DFT results

reaction Al(hfac)Cl* → Al(hfac)* + Cl* on Al-terminated θ-CuAl2(001), hfac: hexafluoroacetylacetonate by rev-vdW-DF2 (remark: this method missed its lab check) -> barrier height from the adsorbed reactant to the transition state 0.80 eV
dissociation of adsorbed CHCHCH into adsorbed CHCHC and H on the N/Ti-terminated TiN(100) surface by optB88-vdW//rev-vdW-DF2 (remark: the same calculation in rev-vdW-DF2 missed its lab check) -> barrier height from the adsorbed reactant to the transition state 1.38 eV
CHCHCHC(ads) → CHCHC(ads) + CH(ads) on Rh(111) by optB88-vdW//rev-vdW-DF2 (remark: the same calculation in rev-vdW-DF2 missed its lab check) -> barrier height from the adsorbed reactant to the transition state 0.94 eV
the reaction CH3CH2CH2CH* → CH3CH2CH2C* + H* on Ni/Si-terminated NiSi(111) by r2SCAN+rVV10//rev-vdW-DF2 (remark: the same calculation in rev-vdW-DF2 missed its lab check) -> barrier height from the adsorbed reactant to the transition state 1.19 eV